With RPBE//r2SCAN+rVV10, we obtain for the reaction 1/2 Br2(g) → Br(surface) on Br-covered Ge(100) at 4.7 Br atoms/nm², starting from the clean p(2×2) buckled-dimer surface (in-plane supercell area: 1.28 nm2) (remark: r2SCAN+rVV10 missed its lab check on metals) a mean reaction energy between zero coverage and this coverage of -1.44 eV and a mean reaction energy between 3.1 nm⁻² and this coverage of -1.28 eV.
Calculations on SiH$_{3}$F on Ni/Si-terminated NiSi(111) with rev-vdW-DF2 (remark: this method missed its lab check on binding energies) yield a harmonic-oscillator adsorption free energy at 10 Pa, 200 °C of 0.75 eV, a harmonic-oscillator adsorption free energy at 10 Pa, 300 °C of 0.96 eV and a harmonic-oscillator adsorption free energy at 10 Pa, 400 °C of 1.16 eV.
Calculations on the isolated neutral Al–P diatomic system (lowest-energy state found, classical scattering from the repulsive branch, as a function of c.m. collision energy) with scalar-relativistic PBE0 (remark: not checked against measurements) yield a σ$_{MT}$(E = 100 eV) of 2.73 Å², a σ$_{MT}$(E = 300 eV) of 1.45 Å², a σ$_{MT}$(E = 1000 eV) of 0.673 Å² and a σ$_{MT}$(E = 3000 eV) of 0.266 Å².
With DFT-PBEsol, we obtain for perovskite-phase SrHfO$_{3}$ ((001)-oriented film under -3% biaxial strain, space group I4/mcm) (remark: not checked against measurements; its symmetry isn't settled) a minimum Γ-point optical phonon wavenumber (20-atom cell, without LO/TO splitting) of 23 cm⁻¹ and a frequency of the hardest optical Γ mode in the 20-atom cell with no LO-TO correction of 851 cm⁻¹.
Calculations on one CO2 molecule in compacted amorphous SiO$_{2}$ (min.-energy site, 1 cell, d(center–nearest atom) = 2.66 Å in pristine glass, min. contact d(C···O) = 2.73 Å) with rev-vdW-DF2 on r2SCAN+rVV10 geometries (remark: not checked against measurements; the glass is a bond-switching model) yield an energy of solution from the gas phase (negative if energetically favourable) of -0.11 eV.
With HSE06-D3(BJ)//r2SCAN+rVV10, we obtain for the reaction Si2H6(g) → Si2H5* + H* (dissociative adsorption) at neighbouring atoms of two dimers in one row (bare Si and bare Si) on 2×1-reconstructed clean Si(001) (2.36 nm² simulation cell) (remark: r2SCAN+rVV10 missed its lab check on barriers) an energy barrier measured from the adsorbed state of 0.21 eV, an E$_{TS}$ relative to separated reactants of -0.62 eV, a ΔE‡_rev of 1.69 eV and an E$_{a}$,overall (largest energy increase from any state to a later one) of 0.21 eV.
Calculations on a ferroelectric o-phase (Pca21) Hf$_{0.5}$Zr$_{0.5}$O$_{2}$ (001) layer between two grounded Mo (110) contacts (8 cation planes thick, ordered alloy, bcc Mo strained to fit the film, single domain, polarization counted from cubic fluorite, with Si in place of all the outermost cations at its top interface, polarized toward the top interface, at the interface that the polarization points away from) with r2SCAN+rVV10 (remark: not checked against measurements; an interface reacted) yield an areal density of Zr(film)–Mo(electrode) contacts of 13.9 per nm², a shortest Zr(film)–Mo(electrode) distance of 2.93 angstrom and an average length of interfacial contacts between Zr atoms of the film and Mo atoms of the electrode of 3.39 angstrom.
Calculations on the reaction O-H* + MoO2Cl2 → O-MoO2Cl* + HCl at a full inhibitor layer of butylphosphonic acid (bound by BuPO3H2 + OH* → PC4H10O3* + H2O; 3.4 per nm²), less one molecule per cell, on amorphous TiO2 with 4.1 OH per nm² (1.46 nm² cell) with rev-vdW-DF2//r2SCAN+rVV10 (remark: not checked against measurements; one patch of a glass that a learned potential made; the reference layer relaxed to a lower form; the separated products may be too high) yield an energy of the separated products relative to the separated reactants of 1.05 eV.
With RPBE + transition-state theory with r2SCAN vibrations, we obtain for NbSi$_{2}$ (niobium disilicide) (space group P6$_{2}$22, No. 180) (stoichiometric composition) (remark: the same calculation in r2SCAN missed its lab check on diffusion in compounds; a lower path may exist) an activation energy for net-transport (non-tracer) diffusion of Nb along the c axis at 300 °C of 5.64 eV, a base-10 logarithm of the net-transport diffusion coefficient of niobium along [001], as distinct from its tracer value, in cm²/s at 100 °C of -75.9, a base-10 logarithm of the net-transport diffusion coefficient of niobium along [001], as distinct from its tracer value, in cm²/s at 300 °C of -49.4 and a base-10 logarithm of the net-transport diffusion coefficient of niobium along [001], as distinct from its tracer value, in cm²/s at 400 °C of -42.0.
Calculations on an O atom (bonded to N, and to Al of the surface) of intact adsorbed NO on pristine NiAl(110) (surface coverage 1.08 nm⁻²) with r2SCAN+rVV10 yield an O–N bond length of 1.42 angstrom, an O–Al(surf) bond length of 1.84 angstrom and a height above the topmost non-hydrogen atom of the adsorbate-free surface of 1.5 angstrom.
With rev-vdW-DF2//r2SCAN+rVV10, we obtain for the reaction HfCp(NMe2)3 → C11H22HfN3* + H* (by C-H scission; HfCp(NMe2)3 = (cyclopentadienyl)tris(dimethylamido)hafnium) at a full inhibitor layer of benzotriazole (bound by benzotriazole → C6H4N3* + ½ H2; 4.7 per nm²), less one molecule per cell, on bare (111) face of copper (1.48 nm² periodic slab model) (remark: not checked against measurements; a product has no bond to the surface, and might desorb; the inhibitors move aside, over an unknown barrier) an energy of the adsorbed products relative to the separated reactants of -0.01 eV.
With HSE06 on r2SCAN geometries, we obtain for an O atom (bonded to 2 Ga and 1 Zn; 3.95 Å from the defect) at an O vacancy holding two H (charge +2; as one H on metal and a hydroxyl; the missing O was bonded to 1 Ga and 3 Zn; nearest metals Ga at 1.8 Å, Zn at 2.1 Å, Zn at 2.3 Å, Zn at 2.8 Å and Zn at 3.3 Å) in amorphous In-Ga-Zn oxide (In:Ga:Zn = 1:3:6) (remark: such values missed their lab check; a learned potential made the glass; the structure isn't a minimum in HSE06) a ¹⁷O NMR quadrupolar coupling parameter C_Q of 5.21 MHz.
Calculations on the gas-phase ion-pair formation e⁻ + Si(SiMe3)F2 → Si(SiMe3)F⁺ + F⁻ + e⁻ with B2GP-PLYP-D3(BJ)//ωB97X-D3(BJ) (remark: not checked against measurements) yield a thermodynamic threshold (T = 0 K) of 9.47 eV.
With r2SCAN+SOC + Boltzmann transport with a constant mean free path, we obtain for NiAs-type IrSb (crystal structure from r2SCAN) (remark: the same calculation in r2SCAN missed its lab check; the lattice has imaginary phonons at 295 K in one or more functionals) a Hall carrier concentration n$_{H}$ at 295 K (from the magnitude of the mean R$_{H}$) of 37.1 ×10²² cm⁻³ and a Hall mobility μ$_{H}$ at 295 K per nanometer of mean free path of 0.165 cm²/Vs.
With DD-r2SCAN, we obtain for interstitial hydrogen adjacent to a magnesium-for-gallium substitution (H$_\text{i}$–Mg$_\text{Ga}$) in cubic gallium monophosphide (most stable geometry for each charge state) (remark: not checked against measurements) a P$_{min}$ (q = 0), lowest principal value of the elastic dipole tensor P$_{ij}$ (P > 0 for expansion) of 8.1 eV, a median of the three elastic dipole tensor eigenvalues for the defect with charge 0 (positive when the crystal tends to expand) of 9.0 eV and a maximum eigenvalue of the elastic dipole tensor P$_{ij}$ for q = 0 (positive = expansive) of 9.0 eV.
With binary-encounter-Bethe (BEB) theory on Hartree-Fock orbitals with an ωB97M-V threshold, we obtain for gaseous TaCl3(OMe) (name: trichloro(methoxo)tantalum) (remark: not checked against measurements; Hartree-Fock's electronic state may differ from DFT's) a total electron ionization (EI) cross-section maximum of 17.0 Å² and an energy of the electron-impact ionisation cross-section maximum of 76 eV.
With DFT (r2SCAN), we obtain for an O atom (bonded to 1 In, 1 Ga and 2 Zn; 3.15 Å from the defect) at an O vacancy holding two H (charge +2; as one H on metal and a hydroxyl; the missing O was bonded to 1 Ga and 3 Zn; nearest metals Zn at 1.8 Å, Zn at 1.9 Å, Zn at 2.7 Å, Ga at 3.1 Å and In at 3.4 Å) in amorphous InGaZnO4 (remark: not checked against measurements; a learned potential made the glass; without the cell's charged background, about 0.2 eV higher per unit of positive charge; with the core hole its sign may differ) an initial-state O 1s core-level binding energy shift relative to the O average in the defect-free film of 0.85 eV and a ΔE$_{B}$(O 1s, initial state) with respect to the same site in the defect-free cell of 0.14 eV.
Calculations on the reaction Hf(OtBu)4 → C16H35HfO4* + H* (by C-H scission; Hf(OtBu)4 = tetrakis(tert-butoxo)hafnium) on bare (110) face of tungsten (1.48 nm² periodic slab model) with optB88-vdW//r2SCAN+rVV10 (remark: r2SCAN+rVV10 missed its lab check on barriers) yield a reaction barrier from the adsorbed state of 0.53 eV and an E$_{TS}$ relative to the separated reactants of -2.36 eV.
With r2SCAN+rVV10, we obtain for a shorted FeCAP made of (001)-oriented Pca21 Hf$_{0.5}$Zr$_{0.5}$O$_{2}$ and (111)-oriented, carbon-terminated TiC electrodes (8 cation planes thick, ordered alloy, rock-salt TiC strained to fit the film, single domain, polarization counted from cubic fluorite, planes counted from the interface that the polarization points away from) (remark: not checked against measurements; an electrode reconstructed; an interface reacted) a local density of states at the Fermi energy in cation plane 7 of 0.0050 per eV per cation and a local density of states at the Fermi energy in cation plane 8 of 0.068 per eV per cation.
Calculations on the reaction C4H9S* + H2 → BuSH + H* at a full inhibitor layer of butanethiol (bound by BuSH + OH* → C4H9S* + H2O; 3.3 per nm²) on amorphous HfO$_{2}$ with 6.7 OH/nm² (1.19 nm² surface unit cell, gas-phase pressure of 10 Pa) with transition-state theory on rev-vdW-DF2//r2SCAN+rVV10 (remark: r2SCAN+rVV10 missed its lab check on layers' densities and losses; one patch of a glass that a learned potential made) yield a log10 of the net turnover frequency in s⁻¹ at 150 °C, neglecting competing reactions of -19.2, a log10 of the net turnover frequency in s⁻¹ at 250 °C, neglecting competing reactions of -15.0, a log10 of the net turnover frequency in s⁻¹ at 350 °C, neglecting competing reactions of -12.1 and a log10 of the net turnover frequency in s⁻¹ at 450 °C, neglecting competing reactions of -10.1.
With transition-state theory on rev-vdW-DF2//r2SCAN+rVV10, we obtain for the reaction O-H* + Hf(NMe2)4 → O-Hf(NMe2)3* + HNMe2 (Hf(NMe2)4 = tetrakis(dimethylamido)hafnium) at a full inhibitor layer of butanethiol (bound by BuSH + OH* → C4H9S* + H2O; 3.1 per nm²) on amorphous Ta$_{2}$O$_{5}$ with 4.7 OH/nm² (1.27 nm² surface unit cell, gas-phase pressure of 10 Pa) (remark: not checked against measurements; from a constrained structure, not a true saddle; one patch of a glass that a learned potential made; the slab has a lower form; with estimated vibrations) a decadic logarithm of the rate coefficient in s⁻¹ for reaction out of the adsorbed state at 250 °C of 5.6.
With DFT (r2SCAN), we obtain for polar orthorhombic (Pca21) HfO$_{2}$ with Y on 18.8% of the cation sites and compensating vacancies on 4.69% of the O sites (unstressed, disorder represented by a single Hf$_{26}$Y$_{6}$O$_{61}$ quasirandom cell) (remark: the polar phase is strongly distorted) an ε$_{r}$^S (static, mean) of 24.5, an ε$_{a}$ at fixed strain (static, long axis) of 21.1, a static relative permittivity ε$_{r}$ along the b axis at constant strain of 24.1 and a static dielectric constant along the polar c axis at fixed strain of 28.4.
Calculations on an O vacancy near the SiO$_{2}$/Si$_{0.75}$Ge$_{0.25}$(110) interface, Si$_{0.75}$Ge$_{0.25}$ coherently strained to Si (a-SiO$_{2}$ side, 0.9 Å from interface 2, site with 2 Si nearest neighbors) with DFT (r2SCAN) (remark: one site in one model; shallow levels aren't counted) yield a thermodynamically stable charge state for all Fermi levels in the Si$_{0.75}$Ge$_{0.25}$ gap of 0.00 e.
Calculations on the vapor-phase oxidative addition (OA) step W(CO)$_{5}$ + CH$_{3}$CH$_{2}$I → W(C$_{2}$H$_{5}$)I(CO)$_{5}$ with transition-state theory with Eckart tunneling on ωB97M-V//ωB97X-D3(BJ) (remark: this method missed its lab check on rates; may be far slower at low pressure; backside and radical paths weren't searched) yield a common logarithm of the limiting high-pressure reaction probability per collision at 100 °C of -12.7, a common logarithm of the limiting high-pressure reaction probability per collision at 200 °C of -11.2, a common logarithm of the limiting high-pressure reaction probability per collision at 300 °C of -10.2 and a common logarithm of the limiting high-pressure reaction probability per collision at 400 °C of -9.4.